Computed values

first transition state in the aqueous cleavage of the Ti-O bond of Ti(OH)3-OSi(OH)3 (a cluster model of a silicate of Ti) by HCl, 3 further explicit waters, etchant at 1 mol/L, its parts already together, a path on which the metal first binds the new group; at this point: Ti-Cl forms / ωB97M-V/SMD//B3LYP-D4 / WBI of the Ti–O bond to the leaving group 0.79 / charge of the central Ti in Knizia's intrinsic atomic orbital scheme 1.47 e / leaving O atom charge (IAO) -0.92 e / forming-bond Ti–Cl Wiberg index 0.22